We ran HSE06 on N in an interstitial position paired with C in an interstitial position in diamond cubic Si (Fd-3m, cubic) (ground-state configuration in each charge state) and found that its defect level E(0/-1) − E_v, hydrostatic strain with ΔV/V₀ = -1.5% is 0.823 eV, its defect level E(0/-1) − E_v, hydrostatic strain with ΔV/V₀ = +1.5% is 0.847 eV, its (0/-1) transition level above the valence band maximum under -2% biaxial (001) in-plane strain, for the lowest-energy orientation is 0.664 eV, its (0/-1) transition level above the valence band maximum under +2% biaxial (001) in-plane strain, for the lowest-energy orientation is 0.655 eV, its thermodynamic transition level (0/-1) relative to the valence band maximum, uniaxial stress along [110] giving -1% strain, energetically preferred orientation is 0.749 eV and its thermodynamic transition level (0/-1) relative to the valence band maximum, uniaxial stress along [110] giving +1% strain, energetically preferred orientation is 0.792 eV.